Simulation summary

HfSHBr in R3m, sheet, 1 layer by r2SCAN+D3(BJ) => E_f -1.41 eV atom⁻¹